DFT results

[DFT (r2SCAN)] Nb6OsPt [Pm-3, No. 200]: nearest neighbours (Nb–Nb) = 2.55 Å, nearest neighbours (Nb–Os) = 2.88 Å, nearest neighbours (Nb–Pt) = 2.89 Å
[DFT (r2SCAN)] Ti9Co2Ru18B8 [P4/mbm, No. 127]: nearest neighbours (Ru–B) = 2.15 Å, nearest neighbours (Co–Co) = 2.34 Å, nearest neighbours (Ti–Ru) = 2.54 Å, nearest neighbours (Ti–B) = 2.63 Å
[DFT (r2SCAN)] HoMnSi [Pnma]: nearest neighbours (Mn–Si) = 2.54 Å, nearest neighbours (Ho–Si) = 2.95 Å
[r²SCAN+U] CaYMn2O6 [Pmc21, No. 26]: nearest neighbours (Mn–O) = 1.91 Å, nearest neighbours (Y–O) = 2.28 Å, nearest neighbours (Ca–O) = 2.31 Å
[DFT (r2SCAN)] Ni15GaSb4 [P4/mmm, No. 123]: nearest neighbours (Ni–Ga) = 2.50 Å, nearest neighbours (Ni–Ni) = 2.50 Å, nearest neighbours (Ni–Sb) = 2.58 Å
[r²SCAN+rVV10] Na2SiO2(OH)2·4H2O [P-1, No. 2]: nearest neighbours (H–O) = 0.98 Å, nearest neighbours (Si–O) = 1.61 Å, nearest neighbours (Na–O) = 2.29 Å
[DFT (r2SCAN)] Sr2NiZn4Ga3 [P-4m2, No. 115]: nearest neighbours (Ni–Zn) = 2.49 Å, nearest neighbours (Zn–Ga) = 2.49 Å, nearest neighbours (Sr–Ga) = 3.30 Å
[r²SCAN+rVV10] RbTlCaCl4 [I4mm, No. 107]: nearest neighbours (Ca–Cl) = 2.63 Å, nearest neighbours (Tl–Cl) = 3.00 Å, nearest neighbours (Rb–Cl) = 3.13 Å
[r²SCAN+rVV10] Na3Y3ThTe8 [R-3m, No. 166]: nearest neighbours (Y–Te) = 3.08 Å, nearest neighbours (Th–Te) = 3.14 Å, nearest neighbours (Na–Te) = 3.21 Å
[DFT (r2SCAN)] Sc6Bi2As [P-62m, No. 189]: nearest neighbours (Sc–As) = 2.74 Å, nearest neighbours (Sc–Bi) = 2.98 Å
[DFT (r2SCAN)] Sc6Sn2ON [Fm-3m, No. 225]: nearest neighbours (Sc–N) = 2.20 Å, nearest neighbours (Sc–O) = 2.24 Å, nearest neighbours (Sc–Sn) = 3.14 Å
[DFT (r2SCAN)] Zr3CoAl3Si2 [P-62m, No. 189]: nearest neighbours (Co–Al) = 2.50 Å, nearest neighbours (Al–Si) = 2.59 Å, nearest neighbours (Zr–Co) = 2.63 Å
[DFT (r2SCAN)] Pt4GaSb [P4/mmm, No. 123]: nearest neighbours (Pt–Ga) = 2.54 Å, nearest neighbours (Pt–Sb) = 2.69 Å
[r²SCAN+rVV10] Cs2YP2S7 [C2, No. 5]: nearest neighbours (P–S) = 1.99 Å, nearest neighbours (Y–S) = 2.78 Å, nearest neighbours (Cs–S) = 3.40 Å
[DFT (r2SCAN)] Pu2TeF4 [R-3m, No. 166]: nearest neighbours (Pu–F) = 2.37 Å, nearest neighbours (Pu–Te) = 3.31 Å
[r²SCAN+rVV10] MgC20N2F28 [P-1, No. 2]: nearest neighbours (C–F) = 1.32 Å, nearest neighbours (C–N) = 1.40 Å, nearest neighbours (Mg–N) = 2.00 Å
[r²SCAN+rVV10] Cs2RbBi [P63/mmc, No. 194]: nearest neighbours (Rb–Bi) = 3.73 Å, nearest neighbours (Cs–Cs) = 3.95 Å
[DFT (r2SCAN)] V3WFe2 [P4/mmm]: nearest neighbours (V–Fe) = 2.57 Å, nearest neighbours (V–W) = 2.62 Å
[DFT (r2SCAN)] GdMg2Ag [Fm-3m, No. 225]: nearest neighbours (Gd–Mg) = 3.06 Å, nearest neighbours (Mg–Ag) = 3.06 Å
[r²SCAN+U] Ba2NiTeO6 [Fm-3m, No. 225]: nearest neighbours (Te–O) = 1.94 Å, nearest neighbours (Ni–O) = 2.12 Å, nearest neighbours (Ba–O) = 2.87 Å
[DFT (r2SCAN)] Mg2NiAuN [P4/mmm]: nearest neighbours (Ni–N) = 1.83 Å, nearest neighbours (Mg–N) = 2.17 Å, nearest neighbours (Mg–Au) = 2.83 Å
[r²SCAN+U] Rb2PbPu3O12 [P-1, No. 2]: nearest neighbours (Pu–O) = 1.77 Å, nearest neighbours (Pb–O) = 2.63 Å, nearest neighbours (Rb–O) = 2.76 Å
[DFT (r2SCAN)] Cu5NiS4 [Pmmn, No. 59]: nearest neighbours (Ni–S) = 2.26 Å, nearest neighbours (Cu–S) = 2.27 Å
[DFT (r2SCAN)] LaRu2Si [Cmcm, No. 63]: nearest neighbours (Ru–Ru) = 2.35 Å, nearest neighbours (Ru–Si) = 2.40 Å, nearest neighbours (La–Ru) = 3.10 Å
[r²SCAN+rVV10] CaMg2Bi2 [P-3m1, No. 164]: nearest neighbours (Mg–Bi) = 2.91 Å, nearest neighbours (Ca–Bi) = 3.30 Å
[DFT (r2SCAN)] Ce2PuO6 [P-3m1]: nearest neighbours (Pu–O) = 2.33 Å, nearest neighbours (Ce–O) = 2.34 Å
[r²SCAN+U+rVV10] NiTcCl6 [P-31m]: nearest neighbours (Tc–Cl) = 2.36 Å, nearest neighbours (Ni–Cl) = 2.40 Å
[r²SCAN+rVV10] Tl3Mg2SbTe6 [C2/m, No. 12]: nearest neighbours (Mg–Te) = 2.96 Å, nearest neighbours (Sb–Te) = 3.04 Å, nearest neighbours (Tl–Te) = 3.20 Å
[r²SCAN+rVV10] TiV3Te8 [R-3m, No. 166]: nearest neighbours (V–Te) = 2.72 Å, nearest neighbours (Ti–Te) = 2.74 Å
[DFT (r2SCAN)] La2Pd3AgAs4 [P-4m2, No. 115]: nearest neighbours (Pd–As) = 2.49 Å, nearest neighbours (Ag–As) = 2.64 Å, nearest neighbours (La–As) = 3.32 Å
[DFT (r2SCAN)] V2Co3B2 [Cmmm]: nearest neighbours (B–B) = 1.74 Å, nearest neighbours (Co–B) = 2.17 Å, nearest neighbours (V–B) = 2.22 Å, nearest neighbours (Co–Co) = 2.44 Å
[DFT (r2SCAN)] Sr2Pt4Ge3Sb [P-4m2, No. 115]: nearest neighbours (Pt–Ge) = 2.50 Å, nearest neighbours (Pt–Sb) = 2.64 Å, nearest neighbours (Sr–Pt) = 3.35 Å